Simulation summary

At the PBEsol on HSE06 geometries level, Al on Hf's site next to Ta on Hf's site in monoclinic HfO2 (space group P21/c) (charge -1, spin 1/2, about C1 symmetry, nucleus: Hf with 7 O at 2.04 to 2.27 Å, 3.45 Å from the atom with the most spin) shows a site spin magnetisation (Voronoi-cell integration) of 0.015 electrons.
According to ωB97M-V/C-PCM//B3LYP-D4, the aqueous oxidation of the Ga-P bond of Ga(OH)2(H2O)-PH2 (a cluster model of GaP) by H2O2 (no further explicit waters, etchant at 1 mol/L, multistep oxidation) (remark: this method missed its lab check; the change with temperature is unreliable; B3LYP-D4 and ωB97M-V disagree, so the saddle may be misplaced; probably too high, as this functional overestimates saddles with a long O-O bond; the metal has fewer neighbors than in many solids, so may react far more easily than its film; the metal may hold too few waters; ωB97M-V's barriers on metals are below measured ones) has a log10 of the pseudo-first-order Eyring rate constant per bond in s⁻¹ at 80 °C and 1 mol/L etchant of -2.2.
At the r2SCAN meta-GGA level, Cr on Pb's site in Pb2ZrTiO6 (space group R3m) (on the 3a site with 9 O neighbours at a mean 2.77 Å) shows a shortest Cr–O separation, defect charge 0 of 1.99 angstrom, an off-centre displacement of the Cr atom at charge 0 of 1.33 angstrom, a shortest Cr–O separation, defect charge -1 of 2.00 angstrom and an off-centre displacement of the Cr atom at charge -1 of 1.37 angstrom.
According to binary-encounter-Bethe (BEB) theory on G0W0 levels//ωB97X-D3(BJ), gaseous AsH(OiPr)2 (name: diisopropoxyarsine) (remark: not checked against measurements) has a 70 eV total electron ionisation (EI) cross-section of 25.0 Å², a 100 eV total electron ionisation (EI) cross-section of 24.5 Å², a 200 eV total electron ionisation (EI) cross-section of 19.5 Å², a 500 eV total electron ionisation (EI) cross-section of 11.5 Å² and a 1000 eV total electron ionisation (EI) cross-section of 6.96 Å².
At the r2SCAN meta-GGA level, an O atom (bonded to 2 In and 1 Zn; 2.59 Å from the defect) at interstitial H (charge -1; as a hydroxyl; nearest metals Zn at 2.5 Å, In at 2.6 Å, In at 2.6 Å, Ga at 2.6 Å and In at 2.9 Å) in amorphous 3:1:1 indium-gallium-zinc oxide (remark: such values missed their lab check; a learned potential made the glass; metals trap two of the electrons, and in HSE06 such forms are almost never as stable as charge +1; includes a lasting rearrangement of the glass) shows a ¹⁷O C_Q of 3.48 MHz and a η (EFG) of 0.69.
According to rev-vdW-DF2//r²SCAN+rVV10, the reaction O-Ta(NMe2)4* + OH → O-Ta(NMe2)3(NMeCH2)* + H2O (hydrogen abstraction by a radical; following O-H* + Ta(NMe2)5 → O-Ta(NMe2)4* + HNMe2; the grafted Ta is bonded to one O of the surface) on SiO$_{2}$(101) (α-cristobalite, 4.9 single silanols/nm²) (simulation cell of area 1.63 nm²) (remark: not checked against measurements) has an E$_{rxn}$ (non-interacting reactants to non-interacting products) of -1.60 eV, a reaction energy from isolated reactants to adsorbed products (before desorption) of -1.83 eV and a ΔE$_{des}$ (gaseous product) of 0.23 eV.
At the ωB97M-V//r²SCAN+rVV10 level, the reaction Li* + F* + Htfac(g) → Li vacancy + Li(tfac)(g) + HF(g) (tfac = trifluoroacetylacetonate) at a top Li atom (originally bonded to 5 F) on (100) LiF (cell area 1.18 nm²) (remark: r2SCAN+rVV10 missed its lab check on which materials etch) shows an overall reaction energy per atom removed of 3.16 eV.
At the r2SCAN meta-GGA level, the polar Pca2₁ phase of HfO$_{2}$ with 6.25 cat.% Sr and 6.25 cat.% W (zero pressure, one Hf$_{28}$Sr$_{2}$W$_{2}$O$_{64}$ SQS) (remark: not checked against measurements) shows an a-axis lattice parameter of 5.269 angstrom, a unit-cell parameter b of 5.064 angstrom and a cell parameter c of 5.092 angstrom.
At the r2SCAN meta-GGA level, an In atom (with a share of the trapped electrons; neighbours O at 2.14, 2.17, 2.21 and 2.37 Å; nearest metal Ga at 2.63 Å; 2.1 Å from the defect) at an O vacancy holding one H (charge -1; as H on metal; the missing O was bonded to 2 In, 1 Ga and 1 Zn; nearest metals Ga at 1.6 Å, In at 2.1 Å, In at 2.2 Å, Zn at 2.9 Å and Zn at 3.0 Å) in amorphous 3:2:1 indium-gallium-zinc oxide (remark: a learned potential made the glass; it may ionize in a larger cell; metals trap two of the electrons, and in HSE06 such forms are almost never as stable as charge +1) shows a gain ΔN$_{s}$ in sphere-integrated s-state occupation, referenced to the same atom in the defect-free system of 0.13.
According to DFT (PBEsol), Ge diffusion along the fcc Cu Σ3[1$\bar{1}$0](111) STGB (remark: the same calculation in r2SCAN missed its lab check) has a segregation energy, E$_{seg}$, with respect to the most stable bulk site in Cu (negative for attraction) of -0.01 eV.
At the LAK on r²SCAN geometries level, an O atom (bonded to 4 In; 3.69 Å from the defect) at interstitial H (charge +1; as a hydroxyl; nearest metals In at 2.6 Å, In at 2.7 Å, In at 2.8 Å, In at 2.9 Å and In at 2.9 Å) in a-In$_{2}$O$_{3}$ (remark: such values missed their lab check; a learned potential made the glass) shows a ¹⁷O C_Q of -2.01 MHz.
At the HSE06 ΔSCF on r²SCAN+rVV10 geometries level, a surface Al atom (bonded to 3 N and F; 1.8 Å below the adsorbate-free surface's top heavy atom) beside reacted SiH2Cl2 (split into ClH2Si (on Al and F) and Cl (on Al)) on AlN (0001) face with adsorbed fluorine (F/top-layer Al atomic ratio = 0.75) (1.00 nm⁻² coverage) (remark: its lab check passed, but had no case like this; the slab has an unscreened polarization field; the slab's own field lowers the top's lines by roughly 0.55 eV against the substrate's; other products may be lower) shows an Al 2p3/2 core-level shift with respect to the substrate line of 0.90 eV.
According to RPBE//r²SCAN+rVV10, the etch step (*N)2Si(OH)2 + H2O(g) + H2O(g) → (*N)Si(OH)3 + *NH + H2O(g) (H2O breaking the Si-N back bond, with a second H2O as the proton's relay; once the site has reacted with 1 H2O; the site also has a dative bond to *NH2) on β-Si$_{3}$N$_{4}$(0001) with NH$_{2}$ and NH coverages of 6.0 and 6.0 nm⁻² (in-plane cell area of 1.50 nm²) (remark: not checked against measurements) has a co-adsorption energy of the two reactant molecules (negative if bound) of -0.36 eV.
According to r²SCAN on HSE06 geometries, S on C's site next to interstitial H in C (space group Fd-3m) (charge 0, spin 1/2, about Cs symmetry) has a combined contribution of all carbon atoms to the net spin magnetisation of 0.68 electrons, a combined contribution of all hydrogen atoms to the net spin magnetisation of 0.01 electrons and a combined contribution of all sulfur atoms to the net spin magnetisation of 0.30 electrons.
At the r²SCAN + Landauer transport level, interstitial N at the (011) twin boundary in MnP-type NiSi (1.51 solute atoms per nm²) (remark: this method missed its lab check on pure metals' clean boundaries; may not be converged) shows an increase in resistance-area product over the clean boundary of 0.48 fΩ m², a Sharvin-corrected specific resistance of 2.32 fΩ m², a R̄ of 56.6 % and a specific Landauer conductance (per unit area) of 0.2444 ×10¹⁵ S/m².
According to HSE06//r²SCAN+rVV10, the reaction HF(g) → HF(surface, split or whole) on HF/Si$_{0.5}$Ge$_{0.5}$(100)-p(2×2) (buckled dimers) at 6.5 HF nm⁻², from the clean surface (cell area 1.23 nm²) (remark: r2SCAN+rVV10 missed its lab check on metals; a rebuilt layer, which a real surface needn't reach; one random arrangement of the alloy) has an average ΔE of reaction over the coverage range from zero to the present coverage of -2.00 eV and a mean reaction energy between 4.9 nm⁻² and this coverage of -1.38 eV.